{"compound": "Li3Pd4Sb", "space_group": "I4/mmm, tetragonal", "method": "r2SCAN meta-GGA", "Pd 4d orbital occupancy per atom": 9.5, "Pd 4d-band center vs. E_F (occupied states) [eV]": -3.03, "Sb 5s orbital occupancy per atom": 1.5, "Sb 5s-band center vs. E_F (occupied states) [eV]": -10.40, "Sb 5p orbital occupancy per atom": 3.5, "Sb 5p-band center vs. E_F (occupied states) [eV]": -4.49}
{"compound": "hexagonal Ce2Ni7", "method": "r2SCAN meta-GGA", "Ce 5d orbital occupancy per atom": 2.8, "Ce 5d-band center vs. E_F (occupied states) [eV]": -2.97, "Ce 4f orbital occupancy per atom": 1.1, "Ce 4f-band center vs. E_F (occupied states) [eV]": -1.20, "Ni 3d orbital occupancy per atom": 8.8, "Ni 3d-band center vs. E_F (occupied states) [eV]": -2.12}
{"compound": "La2NiSi3", "space_group": "Fmmm, orthorhombic", "method": "r2SCAN meta-GGA", "Si 3p orbital occupancy per atom": 2.9, "Si 3p-band center vs. E_F (occupied states) [eV]": -2.99}
{"compound": "BaMn3Fe3O11", "space_group": "Cmcm", "method": "r2SCAN+U", "O 2p orbital occupancy per atom": 5.1, "band center ε_2p − E_VBM of occupied O states [eV]": -3.81}
{"compound": "GaAsO3", "space_group": "Pcca, orthorhombic", "method": "r2SCAN meta-GGA", "As 4p orbital occupancy per atom": 1.6, "band center ε_4p − E_VBM of occupied As states [eV]": -4.73, "O 2p orbital occupancy per atom": 4.9, "band center ε_2p − E_VBM of occupied O states [eV]": -3.62}
{"compound": "SrZrPt", "space_group": "P4/nmm, tetragonal", "method": "r2SCAN meta-GGA", "Zr 4d orbital occupancy per atom": 3.2, "Zr 4d-band center vs. E_F (occupied states) [eV]": -2.23, "Pt 5d orbital occupancy per atom": 9.0, "Pt 5d-band center vs. E_F (occupied states) [eV]": -3.85}
{"compound": "Zr2Pd2SnGe", "space_group": "Pm", "method": "r2SCAN meta-GGA", "Sn 5p orbital occupancy per atom": 3.1, "band center ε_5p − E_VBM of occupied Sn states [eV]": -2.42, "Ge 4s orbital occupancy per atom": 1.4, "band center ε_4s − E_VBM of occupied Ge states [eV]": -8.51, "Ge 4p orbital occupancy per atom": 3.2, "band center ε_4p − E_VBM of occupied Ge states [eV]": -2.44}
{"compound": "TaV4Ru5", "space_group": "P4/mmm, tetragonal", "method": "r2SCAN meta-GGA", "Ta 5d orbital occupancy per atom": 3.9, "Ta 5d-band center vs. E_F (occupied states) [eV]": -2.44, "V 3d orbital occupancy per atom": 3.8, "V 3d-band center vs. E_F (occupied states) [eV]": -2.91, "Ru 4d orbital occupancy per atom": 7.3, "Ru 4d-band center vs. E_F (occupied states) [eV]": -3.49}